Simulation summary

When MnAu2 (I4/mmm) is measured, the saturation moment per atom is 1.16 μB (tetragonal, in a saturating field, field-induced ferromagnetic state, extrapolated to infinite field and 0 K, magnetization). According to optB88-vdW, MnAu2 [I4/mmm] has a net magnetic moment of 1.35 μB/atom. According to DFT (PBE), thortveitite-type In2Ge2O7 [C2/m] has a hole mass (harmonic mean over directions) of 1.313 m_e. According to LAK, hexagonal niobium vanadium nitride NbVN2 [P-6m2] (remark: doubtful) has a density of states within about 0.2 eV of the Fermi level of 0.083 states/eV per atom. When unstrained CdS (sphalerite, F-43m) is measured, the band gap is 2.42 eV (298 K). At the DFT (PBEsol) level, zinc-blende CdS [F-43m] (+3% biaxial strain in the (001) plane, other dimensions held) shows a calculated band gap of 0.72 eV. At the DFT (PBE) level, rhombohedral GaAl3PAs3 [R3m] shows a mean electron effective mass of 0.10 m_e. At the DFT (PBEsol) level, tetragonal titanium vanadium oxide TiVO4 [P-42_1m] (uniaxial [110] strain of -1.5%) shows a volume of 9.9 Å³/atom. At the DFT-LDA level, orthorhombic AlP3N4 [Imm2] shows a density of states within about 0.2 eV of the Fermi level of 0.233 states/eV per atom. At the SevenNet-0 (machine-learned potential) level, tetragonal Ru-Ni-Cu-Al compound RuNiCuAl [P4mm] (remark: doubtful: it relaxed to a cell whose proportions differ from the given one's by over 8%) shows a volume of 12.6 Å³/atom. At the DFT (PBEsol) level, RuCoNi2B4 [Pm] (remark: doubtful: it includes the strain energy of another functional's geometry) shows a formation energy of -0.33 eV/atom. At the vdW-DF-cx level, tetragonal ordered Ge0.5Sn0.5O [P4mm] (constrained to the CdSnO2 lattice) (remark: doubtful: it relaxed to a cell whose proportions differ from the given one's by over 8%) shows a calculated smallest direct gap of 0.947 eV. According to DFT (PBEsol), orthorhombic SnGeSeTe [Amm2] (-0.75% (001) biaxial strain) has a longest distance from Se to its first shell of neighbours of 3.153 Å and a strain normal to the (001) plane of 0.025 %. At the PET-OMAD-S+D3(BJ) (machine-learned potential) level, Mo2SeTe3 [P3m1] (-0.75% biaxial strain in the (0001) plane) shows a volume of 21.5 Å³/atom.